Calculated properties

When Ti$_{3}$Sn in I4/mmm, No. 139 is calculated with optPBE-vdW, the density of states within about 0.2 eV of the Fermi energy is 1.176 states/eV per atom and the avg. Fermi velocity v$_{F}$ is 2.190 10⁵ m/s.

We ran HSE03 on a two-dimensional crystal of Zr$_{3}$TaSe$_{8}$ and found that its density of states within about 0.4 eV of the Fermi energy is 0.259 states/eV per atom.

When a two-dimensional crystal of ReSeTe in P$\bar{1}$, No. 2 (1 ML) is calculated with MS-B86bl, the calculated energy band gap is 1.13 eV.

When HfZrNb2N4 in P-6m2 is calculated with BEEF-vdW, the density of states within about 0.4 eV of the Fermi energy is 0.382 states/eV per atom.

When TaNb$_{2}$WS$_{8}$ in P$\bar{6}$m2, No. 187 is calculated with rVV10, the density of states within about 0.4 eV of the Fermi energy is 0.541 states/eV per atom.

We ran rVV10 on a two-dimensional crystal of HRhS$_{2}$ in Pmn2$_{1}$, No. 31 (2-layer stack) and found that its cleavage energy is 0.43 J/m^2.

We ran HISS on a neutral oxygen monovacancy (next to 1 Ir) in LiIrBi$_{2}$O$_{6}$ in R3, No. 146 (periodic cell with 30 atoms) and found that its density of states within about 0.4 eV of the Fermi energy is 0.188 states/eV per atom.

We ran HISS on a (100) slab of AgBS$_{2}$ (around 13 Å in thickness, indices relative to the ordered structure's axes, outermost S exchanged for Se) and found that its calculated E$_{g}$^dir is 2.678 eV.

We ran B3LYP on In$_{2}$GaAl$_{5}$N$_{8}$ in Cm, No. 8 and found that its calculated largest energy gap near the Fermi level is 3.621 eV and its calculated HOMO-LUMO gap is 3.621 eV.

When a sulfur substitutional on oxygen (2-fold site) in MgVO$_{3}$ in Cmcm, No. 63 (on 1 of 24 sublattice sites) is calculated with DD-r2SCANH, the calculated largest energy gap near the Fermi level is 4.867 eV, the calculated HOMO-LUMO gap is 4.867 eV, the total spin magnetic moment of the cell is 8 μ_B and the largest on-site spin moment is 0.970 μ_B.

When a neutral Ba vacancy (site 1 of 2) in Ba3Ru2NiO9 in P-3m1 (30-atom cell, from the pure elements) is calculated with GGA-PBEsol (remark: not the ground state; doubtful: a reported test of magnetic order or of stability may not show what is said of it), the ΔE$_{f}$ is 6.29 eV.

We ran r2SCAN+D3(BJ)-ATM on a zirconium substitutional on titanium (site 1 of 2) in HfTi$_{2}$VN$_{4}$ in P4mm, No. 99 (on 1 of 8 sublattice sites) and found that its energy of substitution is 0.37 eV.

When a two-dimensional crystal of YHBrI in R3m, No. 160 (3-layer stack) is calculated with HSEsol (remark: doubtful), the IP is 6.90 eV.

We ran r²SCAN on a (110) slab of ScTiCo$_{2}$ (thickness ~8 Å, Y replacing the outermost Sc atoms) (remark: doubtful) and found that its density of states within about 0.2 eV of the Fermi energy is 0.599 states/eV per atom, its spin polarization ratio near the Fermi energy is -11.81 % and its largest on-site spin moment is 1.062 μ_B.

We ran HISS+SOC on Sc2BiTe in C2/m and found that its calculated energy band gap is 0.00 eV.

When the (10$\bar{1}$1) surface of Sr$_{4}$S$_{3}$ in R$\bar{3}$m, No. 166 (10.9 Å slab) is calculated with PET-MAD-S 1.6 (machine-learned potential), the surface formation energy is 0.90 J/m^2.

We ran HSE on a cadmium substitutional on thallium (site 1 of 2) in FrTl$_{3}$I$_{4}$ in Cmmm, No. 65 (on 1 of 12 sublattice sites) and found that its energy of substitution is 1.39 eV.

When the (001) surface of UMn$_{4}$P$_{2}$ in P4$_{2}$/mnm, No. 136 (3.6 Å slab) is calculated with GGA-PBEsol (remark: doubtful), the work function Φ is 4.50 eV.

When HfW$_{2}$TiO$_{8}$ in Imm2, No. 44 is calculated with r²SCAN, the density of states within about 0.4 eV of the Fermi energy is 0.387 states/eV per atom.

We ran DFT-LDA on a lead substitutional on bismuth in BiTlF$_{6}$ in R$\bar{3}$, No. 148 (on 1 of 4 sublattice sites) (remark: doubtful: it includes the strain energy of another functional's geometry) and found that its energy of substitution is 1.67 eV.

We ran HSE on SrAg4 in I4/mmm and found that its density of states within about 0.4 eV of the Fermi energy is 0.303 states/eV per atom.

When Se substituting for Sb (site 1 of 4) in In4Ga4As3Sb5 in Cm (20% Se) is calculated with HSE, the calculated HOMO-LUMO gap is 0.000 eV.

When a lead substitutional on gallium in Nb$_{2}$GaC MAX phase (on 1 of 8 sublattice sites) is calculated with r2SCAN+rVV10, the density of states within about 0.4 eV of the Fermi energy is 0.401 states/eV per atom.

When the (001) surface of Ti2Nb in I4/mmm (8.7 Å film) is calculated with r²SCAN, the work function Φ is 3.35 eV.